Simulation summary

Within r2SCAN-D4//ωB97X-D3(BJ), the gas-phase dissociative electron attachment e⁻ + InOF → InO⁻ + F (remark: not checked against measurements) is found to have a reaction threshold energy from thermochemistry at 0 K of 1.87 eV. Within PBE0-D3(BJ)//ωB97X-D3(BJ), the gas-phase dissociative ionization e⁻ + BMeBr2 → BBr2 + CH3⁺ + 2 e⁻ (remark: not checked against measurements) is found to have a reaction threshold energy from thermochemistry at 0 K of 14.36 eV. the gas-phase dissociative ionization e⁻ + Zr(MeCp)(OMe) → Zr(OMe) + MeCp⁺ + 2 e⁻ was studied in r2SCAN-D4//ωB97X-D3(BJ) (remark: not checked against measurements; a ground state's spin is unsure), where its reaction threshold energy from thermochemistry at 0 K equals 12.32 eV. Within B2GP-PLYP-D3(BJ)//ωB97X-D3(BJ), the gas-phase dissociative ionization e⁻ + CBr2I → CBrI + Br⁺ + 2 e⁻ (remark: not checked against measurements) is found to have a reaction threshold energy from thermochemistry at 0 K of 14.12 eV. Within B2GP-PLYP-D3(BJ)//ωB97X-D3(BJ), the gas-phase ion-pair formation e⁻ + IrH(chd) → Ir(chd)⁺ + H⁻ + e⁻ (chd: 1,3-cyclohexadiene) (remark: not checked against measurements) is found to have a reaction threshold energy from thermochemistry at 0 K of 9.20 eV. the gas-phase ion-pair formation e⁻ + Ir(Me-amd)(CO) → Ir(Me-amd)⁻ (rearranged) + CO⁺ + e⁻ (Me-amd: N,N'-dimethylacetamidinato) was studied in r2SCAN-D4//ωB97X-D3(BJ) (remark: not checked against measurements; includes a large, rough spin-orbit shift), where its reaction threshold energy from thermochemistry at 0 K equals 16.54 eV. Within CCSD(T)//ωB97X-D3(BJ), the gas-phase dissociative electron attachment e⁻ + SiMe2(OH) → SiMe2⁻ + OH (remark: not checked against measurements) is found to have a reaction threshold energy from thermochemistry at 0 K of 3.84 eV. the gas-phase dissociative ionization e⁻ + BMe2(AsH3) → BMe2⁺ + AsH3 + 2 e⁻ was studied in CCSD(T)//ωB97X-D3(BJ) (remark: not checked against measurements; the neutral has a lower form), where its reaction threshold energy from thermochemistry at 0 K equals 6.53 eV. Within CCSD(T)//ωB97X-D3(BJ), dissociative ionization of gaseous MnS by electron impact to give Mn + S⁺ + 2 e⁻ (remark: not checked against measurements) is found to have a reaction threshold energy from thermochemistry at 0 K of 13.04 eV. the gas-phase dissociative ionization e⁻ + Br2 → Br⁺ + Br + 2 e⁻ (parent molecule: bromine) was studied in PBE0-D3(BJ)//ωB97X-D3(BJ), where its reaction threshold energy from thermochemistry at 0 K equals 13.72 eV. the gas-phase ion-pair formation e⁻ + GaCp → Ga⁺ + Cp⁻ + e⁻ was studied in PBE0-D3(BJ)//ωB97X-D3(BJ) (remark: not checked against measurements), where its reaction threshold energy from thermochemistry at 0 K equals 7.90 eV. the gas-phase dissociative ionization e⁻ + Ru(C4H6) → Ru + 1,3-C4H6⁺ + 2 e⁻ (ligand: butadiene) was studied in CCSD(T)//ωB97X-D3(BJ) (remark: not checked against measurements; some of this molecule's thresholds have a large triples correction; an atom's spin-orbit lowering may be too small), where its reaction threshold energy from thermochemistry at 0 K equals 11.50 eV. the gas-phase DEA pathway from Si(NH2)2 to the fragment anion NH2⁻ and its neutral counterpart Si(NH2) was studied in r2SCAN-D4//ωB97X-D3(BJ) (remark: not checked against measurements), where its reaction threshold energy from thermochemistry at 0 K equals 3.52 eV. Within CCSD(T)//ωB97X-D3(BJ), electron-impact dissociative attachment of (CF3)2C=CH2 gas producing CF3C(CF2)CH2 + F⁻ (parent molecule: hexafluoroisobutene) (remark: not checked against measurements) is found to have a reaction threshold energy from thermochemistry at 0 K of 1.59 eV. Within B2GP-PLYP-D3(BJ)//ωB97X-D3(BJ), the gas-phase dissociative electron attachment e⁻ + SnF(dmamp) → Sn(dmamp) + F⁻ (dmamp: 1-dimethylamino-2-methyl-2-propoxo) (remark: not checked against measurements) is found to have a reaction threshold energy from thermochemistry at 0 K of 2.12 eV. the formation of the HfFCl⁺/F⁻ ion pair in electron collisions with free HfF2Cl molecules was studied in ωB97M-V//ωB97X-D3(BJ) (remark: not checked against measurements), where its reaction threshold energy from thermochemistry at 0 K equals 11.00 eV. Within CCSD(T)//ωB97X-D3(BJ), dissociative electron attachment to gas-phase Zn(OSiH3) giving SiH3O⁻ and Zn (remark: not checked against measurements) is found to have a reaction threshold energy from thermochemistry at 0 K of -1.06 eV. Within PBE0-D3(BJ)//ωB97X-D3(BJ), the gas-phase dissociative electron attachment e⁻ + MoCp(OH)2 → MoCp(OH)⁻ + OH (remark: not checked against measurements; a ground state's spin is unsure) is found to have a reaction threshold energy from thermochemistry at 0 K of 3.38 eV. Within CCSD(T)//ωB97X-D3(BJ), the gas-phase dissociative ionization e⁻ + SiCl2(OMe2) → SiCl2⁺ + Me2O + 2 e⁻ (remark: not checked against measurements) is found to have a reaction threshold energy from thermochemistry at 0 K of 10.29 eV. the gas-phase dissociative electron attachment e⁻ + BMe2(OH) → BMe(OH)⁻ + CH3 was studied in r2SCAN-D4//ωB97X-D3(BJ) (remark: not checked against measurements), where its reaction threshold energy from thermochemistry at 0 K equals 4.12 eV. Within PBE0-D3(BJ)//ωB97X-D3(BJ), the gas-phase dissociative ionization e⁻ + Cu(nacnac)(NH3) → Cu(NH3) + nacnac⁺ (rearranged) + 2 e⁻ (nacnac: N,N'-dimethyl-2,4-pentanediiminato) (remark: not checked against measurements) is found to have a reaction threshold energy from thermochemistry at 0 K of 7.95 eV. Within r2SCAN-D4//ωB97X-D3(BJ), the gas-phase dissociative electron attachment e⁻ + RhCp(NMe3) → RhCp⁻ + NMe3 (remark: not checked against measurements) is found to have a reaction threshold energy from thermochemistry at 0 K of 0.52 eV. Within B2GP-PLYP-D3(BJ)//ωB97X-D3(BJ), the gas-phase ion-pair formation e⁻ + Ru(iPrCp) → Ru⁺ + iPrCp⁻ + e⁻ (remark: not checked against measurements; an atom's spin-orbit lowering may be too small) is found to have a reaction threshold energy from thermochemistry at 0 K of 8.85 eV. Within CCSD(T)//ωB97X-D3(BJ), the gas-phase dissociative electron attachment e⁻ + MoCl2(OEt) → MoCl2 + OEt⁻ (remark: not checked against measurements) is found to have a reaction threshold energy from thermochemistry at 0 K of 2.32 eV.